First-principles data

When amorphous indium gallium zinc oxide (In:Ga:Zn = 5:1:3 in atomic ratio) with interstitial oxygen (at a site where it rests at charge 0 as a peroxide ion, with O bonded to In at 2.17 Å, In at 2.21 Å, and O bonded to Zn at 2.00 Å, Zn at 2.07 Å, Zn at 2.19 Å) is calculated with HSE06 (remark: a learned potential made the glass; not checked against measurements, and a related check on crystals missed; the RPA puts such levels lower in energy; one site in one model), the trap depth E_c − E_t (0/−2) is 0.92 eV. We ran PBEsol on an V(110) substrate with a pseudomorphic W coating (remark: the same calculation in r2SCAN+rVV10 missed its lab check on wetting) and found that its wetting energy per atom for monolayer 1 (relative to unstrained bulk metal, negative if wetting is favorable) is 0.20 eV, its film growth energy per atom for monolayer 2, referenced to the relaxed bulk metal is 0.35 eV, its film growth energy per atom for monolayer 3, referenced to the relaxed bulk metal is 0.29 eV, its change in surface energy on adding the first monolayer, relative to the bulk metal is 0.52 J/m2, its monolayer binding energy per adatom, relative to atoms in vacuum, for the first ML (> 0 if bound) is 8.94 eV and its energy per atom to bury the first monolayer beneath the top substrate layer is -0.06 eV. We ran r2SCAN on a metal with a share of the trapped electrons at interstitial H (charge -1; with two electrons trapped on metals) in a-InGaZnO (In:Ga:Zn = 2:2:1) (remark: such values missed their lab check; a learned potential made the glass; some sites may ionize in a larger cell; some sites aren't minima in HSE06; some sites include a lasting rearrangement of the glass; most sites are probably less stable than at charge +1) and found that its ⁶⁷Zn QCC magnitude (C_Q), avg. of 6 sites where the metal is Zn is 23.5 MHz, its 6-site minimum of the magnitude of C_Q = eQV_zz/h for Zn-67 where the atom in question is Zn is 6.7 MHz, its largest absolute ⁶⁷Zn quadrupole coupling constant C_Q among 6 sites occupied by Zn is 32.1 MHz, its standard deviation (1σ) of the magnitude of the ⁶⁷Zn quadrupolar coupling constant C_Q over 6 Zn sites is 9.9 MHz, its mean absolute ⁷¹Ga quadrupolar coupling constant C_Q over 10 sites where that atom is Ga is 22.6 MHz and its lower end of the range of unsigned ⁷¹Ga quadrupole couplings C_Q at 10 such gallium sites is 14.9 MHz. We ran r2SCAN on Ni substituting for W at the Σ9 (114)[1-10] symmetric tilt grain boundary in bcc W (boundary area 0.21 nm² per nickel atom, laterally clamped tension normal to the boundary at 0 K, bicrystal with 34 sites, least width 4.5 Å, boundary spacing 13 Å, clean bicrystal length as gauge length, tension counted positive) (remark: not fully relaxed) and found that its σ_n at ε = 9.75% is 21.9 GPa, its σ_n at ε = 10.5% is 21.9 GPa and its σ_n at ε = 12% is 21.3 GPa. When a Ge atom (in GeH; bonded to H, and to 3 Ru of the surface) of reacted GeH4 (split into GeH (on Ru) and 3 × H (on Ru)) on adsorbate-free Ru (0001) facet (adsorbed at an areal density of 0.99/nm²) is calculated with PBEsol ΔSCF on r²SCAN+rVV10 geometries (remark: not checked against measurements; a 3p hole stands in for the 3d one; other products may be lower), the Ge 3d5/2 CLS relative to Ge coordinated to 4 H in an isolated GeH4 molecule, with the pre-adsorption surface work function added is -2.88 eV. We ran unimolecular rate theory on ωB97M(2)//PBE0-D3(BJ) on gaseous Rh(CH2CHCHCH2)Cp (10 Pa diluted in 100 Pa N2) (remark: the same calculation in ωB97M-V missed its lab check on main-group rates; the fastest channel needs a change of spin, so may be far slower) and found that its log10 of the upper-bound overall first-order rate of one-step unimolecular decomposition in s⁻¹ at 100 °C is -30.9, its log10 of the upper-bound overall first-order rate of one-step unimolecular decomposition in s⁻¹ at 200 °C is -20.0, its log10 of the upper-bound overall first-order rate of one-step unimolecular decomposition in s⁻¹ at 300 °C is -13.0, its log10 of the upper-bound overall first-order rate of one-step unimolecular decomposition in s⁻¹ at 400 °C is -8.1 and its T(k_tot,upper = 0.01 s⁻¹) for one-step unimolecular decomposition is 585 °C. We ran transition-state theory on optB88-vdW//r²SCAN+rVV10 on MoCl5 adsorbed on a full inhibitor layer of butyl(dimethylamino)dimethylsilane (bound by SiMe2(nBu)(NMe2) → SiC8H20N* + ½ H2; 2.0 per nm²) on bare Mo(110) (1.54 nm² cell, gas at 10 Pa) (remark: not checked against measurements; the adsorbed precursor is ionized, so this holds only at about one per cell; with estimated vibrations) and found that its log10 θ_eq of the intact molecule at 400 °C, neglecting reactions is 0.0. We ran r2SCAN on C at the Ir(111)/TiN(111) coincidence interface with N-terminated TiN (one impurity atom per 1.02 nm², near-coincidence match of 16:13 surface cells, in-plane rotation 13.9°, misfit accommodated by straining TiN 0.8% and 0.8%) (remark: this method missed its lab check; an idealized interface, with no sites tried inside the TiN) and found that its ΔW_sep per solute atom (Rice-Wang), solute on the Ir fracture surface, negative for embrittlement is -1.14 eV and its change in ideal work of separation per area, solute remaining on the Ir surface is -0.18 J/m2.